With DFT (PBE), we obtain for Pb2Bi2O4S [C2/m] a formation energy of -1.00 eV/atom.
With r2SCAN meta-GGA, we obtain for Sr4Pt4GeP3 [R3] a density of 8.02 g/cm³, an energy above competing phases of 7 meV/atom, a cohesive energy of 4.85 eV/atom and a states at Fermi level of 0.63 per eV per atom.
Calculations on HfZrSe6 [Pm] with a calculation of effective masses (r2SCAN on HSE06+D3's structure, without spin-orbit coupling) yield a mean hole mass of 0.52 mₑ, a density-of-states mass of the electrons of 1.47 mₑ, an electron mass in the lightest direction of 0.12 mₑ, an electron mass in the heaviest direction of 6.64 mₑ, an electrons' distance to the next band at their edge of 0.44 eV and a density-of-states mass of the holes of 1.33 mₑ.
With r2SCAN meta-GGA, we obtain for 2H-LiNbS2 (remark: without LO-TO splitting) a highest zone-center phonon of 460 cm-1.